r2SCAN predicts that La4ScGa5 (P4/mmm, No. 123) has an unscreened Drude plasma energy of 3.23 eV, a minimum Drude plasma frequency over polarization directions of 2.34 eV, a lowest plasmon excitation energy of 12.72 eV, a plasmonic quality factor −ε1/ε2 at 633 nm of 0.13, a solar energy absorption of an opaque layer of 39 % and a visible light transmission (VLT) through a 10 nm film of 18 %.

r2SCAN+rVV10 gives CuGaI2Br2 (C2, No. 5) a computed direct gap Eg^dir of 2.08 eV and a computed fundamental gap including spin–orbit effects of 1.99 eV.

r2SCAN+U gives Ca2YbCu2O4Cl2 (I4/mmm, No. 139) a total DOS at the Fermi energy calculated with SOC of 0.53 per eV per atom.

r2SCAN predicts that Sn-119 Mossbauer data on AuCu3-type ThSn3 has a tin isomer shift referenced to SnO2 or CaSnO3 of 2.36 mm/s, a nuclear quadrupole splitting of Sn of -1.72 mm/s, an EFG tensor eigenvalue Vzz for Sn of 20.8 ×10²¹ V/m² and an asymmetry parameter η of the Sn EFG tensor of 0.00.

r2SCAN predicts that Zr3Mo4 (I4/mmm, No. 139) has an occupation n_4d per Zr atom of 3.1, an occupied Zr 4d band center relative to the Fermi level of -1.71 eV, an occupation n_4d per Mo atom of 5.2 and an occupied Mo 4d band center relative to the Fermi level of -2.19 eV.

r2SCAN predicts that HfNbBi (C2/m, No. 12) has a formation enthalpy of -0.1 eV/atom.

r2SCAN gives Ti5Ga4 (P6_3/mcm, No. 193) a nearest-neighbour Ti–Ga distance of 2.58 Å and a Ti–Ti nearest-neighbor distance of 2.71 Å.

r2SCAN+U gives LuVO3 (Pnma, No. 62) an occupation n_5d per Lu atom of 1.2, a VBM-referenced center of mass of the occupied Lu 5d partial DOS of -5.03 eV, an occupation n_4f per Lu atom of 14, a VBM-referenced center of mass of the occupied Lu 4f partial DOS of -3.99 eV, an occupation n_3d per V atom of 3.1 and a VBM-referenced center of mass of the occupied V 3d partial DOS of -2.62 eV.